r²SCAN predicts that Au3Rb2 (Immm, No. 71) has a formation energy from the elements of -0.3 eV/atom.
PBEsol, at the ground state's structure gives FNa5O16Si4Y4 (I-4, No. 82) an estimated EC − E_5d(Ce³⁺) of 0.13 eV.
r2SCAN+rVV10 predicts that O2SnSr (Pmmn, No. 59) has a D_calc of 4.82 g/cm^3, an E_compound − E_competing phases of 187 meV per atom and a cohesive energy (E_coh) of 4.97 eV/atom.
r²SCAN gives BiGaTeO6 (P312) a formation energy from the elements of -1.5 eV/atom.